DFT results

At the r2SCAN level, vanadium substituting for ruthenium in Ru₂Ag₃LiO₆ [#12] (1 out of 6) shows a unit-cell edge length a of 5.172 Å, a lattice parameter b of 8.947 Å, a c-axis lattice parameter of 6.546 Å, a mean distance between the dopant and its 6 nearest neighbours of 1.936 Å and a volume change per atom of -0.566 %. According to r2SCAN, iron substituting for chromium (FeCr) in MnCrO₄ [#63] (1 out of 6) (remark: not the ground state) has a unit-cell edge length a of 5.575 Å, a lattice parameter b of 8.087 Å, a c-axis lattice parameter of 6.292 Å, a mean distance between the dopant and its 4 nearest neighbours of 1.832 Å and a volume change per atom of -2.785 %. At the HSE06+D3 level, Sn₄HfSSe₉ [#8] shows a unit-cell edge length a of 14.38 Å, a lattice parameter b of 3.779 Å, a c-axis lattice parameter of 14.52 Å, a theoretical density of 5.880 g/cc, a mean nearest-neighbour distance of 2.661 Å and a ∠(a, c) of the conventional cell of 91.94 degrees. At the r2SCAN+D3(BJ) level, selenium substituting for bromine (SeBr) in Sc₂S₂BrI [#25] (1 out of 4) shows a unit-cell edge length a of 3.832 Å, a lattice parameter b of 5.078 Å, a c-axis lattice parameter of 8.343 Å, a mean distance between the dopant and its 2 nearest neighbours of 2.699 Å and a volume change per atom of -1.335 %. At the r2SCAN+D3(BJ) level, In2Ga2SSe3 [P1] shows a unit-cell edge length a of 3.820 Å, a lattice parameter b of 6.664 Å and a c-axis lattice parameter of 16.91 Å. At the r2SCAN level, calcium substituting for magnesium (CaMg) (site 2 of 2) in Sc₉Mg₃O₂ [#164] (1 out of 6) shows a unit-cell edge length a of 6.448 Å, a c-axis lattice parameter of 7.941 Å, a mean distance between the dopant and its 12 nearest neighbours of 3.281 Å and a volume change per atom of 2.869 %. According to r2SCAN, cadmium substituting for indium (CdIn) (6-fold site) in orthorhombic In₂Ba₂O₅ (1 out of 8) has a unit-cell edge length a of 16.85 Å, a lattice parameter b of 6.141 Å, a c-axis lattice parameter of 5.950 Å, a mean distance between the dopant and its 6 nearest neighbours of 2.284 Å and a volume change per atom of 0.371 %. At the r2SCAN level, GaIn₃As₂Sb₂ [#38] shows a unit-cell edge length a of 4.395 Å, a lattice parameter b of 8.836 Å, a c-axis lattice parameter of 12.48 Å, a theoretical density of 5.535 g/cc, a mean nearest-neighbour distance of 2.633 Å and a mean bond length at the As site for 4-fold coordination of 2.642 Å. At the r2SCAN level, bismuth substituting for zinc (BiZn) (site 2 of 3) in Zn₃CdBe₄Te₈ [#156] (11.1% Bi substitution) shows a unit-cell edge length a of 4.195 Å, a c-axis lattice parameter of 28.27 Å, a mean distance between the dopant and its 4 nearest neighbours of 3.012 Å and a volume change per atom of 2.241 %. According to r2SCAN+D3(BJ), lead substituting for tin (PbSn) (next to 3 S and 3 Se) in Sn₄NbS₈Se₂ [#164] (1 out of 16) has a unit-cell edge length a of 3.647 Å, a c-axis lattice parameter of 29.92 Å, a mean distance between the dopant and its 6 nearest neighbours of 2.695 Å and a volume change per atom of 0.380 %. At the r2SCAN level, NiZr₈ [#139] shows a unit-cell edge length a of 10.90 Å, a c-axis lattice parameter of 3.243 Å, a theoretical density of 6.796 g/cc, a mean nearest-neighbour distance of 2.942 Å and a mean bond length at the Zr site for 12-fold coordination of 3.166 Å. According to r2SCAN, HfSn2SiO8 [Immm] has a unit-cell edge length a of 6.156 Å, a lattice parameter b of 6.532 Å and a c-axis lattice parameter of 6.636 Å. According to r2SCAN, NiY₂N₂ [#139] has a unit-cell edge length a of 3.448 Å, a c-axis lattice parameter of 12.00 Å, a theoretical density of 6.157 g/cc, a mean nearest-neighbour distance of 2.053 Å and a minimum distance between any two atoms of 1.883 Å. At the r2SCAN level, nickel substituting for indium (Ni_{In}) in VInO₄-V (1 out of 4) shows a unit-cell edge length a of 4.644 Å, a lattice parameter b of 5.617 Å, a c-axis lattice parameter of 4.916 Å, a mean distance between the dopant and its 6 nearest neighbours of 2.040 Å and a volume change per atom of -2.680 %. According to PBEsol, a substitutional rhodium dopant (RhNi) in Ni (1 out of 27) has a unit-cell edge length a of 3.480 Å, a mean distance between the dopant and its 12 nearest neighbours of 2.481 Å and a volume change per atom of 1.507 %. At the r2SCAN+D3(BJ) level, Ga₂In₄Te₃Se₃ [#156] shows a unit-cell edge length a of 4.091 Å and a c-axis lattice parameter of 25.55 Å. At the r2SCAN level, gallium substituting for zinc (GaZn) (8-fold site) in Zn₄NiY [#187] (8.33% Ga substitution) shows a unit-cell edge length a of 5.142 Å, a c-axis lattice parameter of 4.140 Å, a mean distance between the dopant and its 8 nearest neighbours of 2.574 Å and a volume change per atom of 0.210 %. According to r2SCAN, silicon substituting for arsenic (SiAs) (site 1 of 3) in PtCaAs [#109] (8.33% Si substitution) has a unit-cell edge length a of 4.190 Å, a c-axis lattice parameter of 43.87 Å, a mean distance between the dopant and its 3 nearest neighbours of 2.310 Å and a volume change per atom of -0.356 %. According to PBEsol, Ga₂Al₂As₃Bi [#8] has a unit-cell edge length a of 7.132 Å, a lattice parameter b of 4.134 Å, a c-axis lattice parameter of 13.74 Å, a theoretical density of 5.223 g/cc, a mean nearest-neighbour distance of 2.488 Å and a mean bond length at the Bi site for 4-fold coordination of 2.666 Å. At the r2SCAN level, MnIr3 [P-6m2] shows a unit-cell edge length a of 2.692 Å and a c-axis lattice parameter of 8.513 Å. At the r2SCAN level, Rh₆MnTi₅ [#10] shows a unit-cell edge length a of 4.457 Å, a lattice parameter b of 5.925 Å and a c-axis lattice parameter of 6.802 Å. According to r2SCAN, bismuth substituting for copper (BiCu) in Cu₂GeS₃ [#44] (1 out of 10) has a unit-cell edge length a of 3.947 Å, a lattice parameter b of 11.18 Å, a c-axis lattice parameter of 5.222 Å, a mean distance between the dopant and its 4 nearest neighbours of 2.740 Å and a volume change per atom of 4.933 %. According to r2SCAN, niobium substituting for hafnium (NbHf) in HfK₂PoO₆ [#225] (1 out of 4) has a unit-cell edge length a of 8.220 Å, a mean distance between the dopant and its 6 nearest neighbours of 1.992 Å and a volume change per atom of 0.453 %. According to r2SCAN, silver substituting for germanium (AgGe) (site 1 of 3) in IrGe₄ [#152] (1 out of 24) has a unit-cell edge length a of 6.228 Å, a c-axis lattice parameter of 7.830 Å, a mean distance between the dopant and its 9 nearest neighbours of 2.823 Å and a volume change per atom of 0.229 %.